Within DD-RSH-CAM, P on Se's site in Zn4SeS3 in P-43m (an ordered alloy) is found to have a distance from the P atom to its nearest neighbour, S (charge +3) of 2.13 Å, a displacement of the P atom from the lattice site (charge +3) of 1.61 Å, a distance from the P atom to its nearest neighbour, S (charge +1) of 2.20 Å, a displacement of the P atom from the lattice site (charge +1) of 0.87 Å, a distance from the P atom to its nearest neighbour, Zn (charge 0) of 2.35 Å and a displacement of the P atom from the lattice site (charge 0) of 0.04 Å.
Within r²SCAN+rVV10, P on Ge's site in Ge4Se3S in P-1 (an ordered alloy, on the 2i site with 1 S + 2 Se neighbours at a mean 2.53 Å) is found to have a distance from the P atom to its nearest neighbour, S (charge +1) of 2.15 Å, a displacement of the P atom from the lattice site (charge +1) of 0.36 Å, a distance from the P atom to its nearest neighbour, Se (charge -1) of 2.32 Å and a displacement of the P atom from the lattice site (charge -1) of 0.83 Å.